Simulation summary

beta-Ga2O3 (C2/m), Li on Ga's site next to interstitial H, charge 0, spin 1/2, on the Ga site with 4 O at a mean 1.84 Å, about C1 symmetry, nucleus: Li with 4 O at 1.79 to 2.01 Å, part of the defect, 1.9 Å from the atom with the most spin by PBEsol on HSE06 geometries (remark: the sign means little, as η is near 1) -> quadrupole coupling eQVzz/h of ⁷Li 0.17 MHz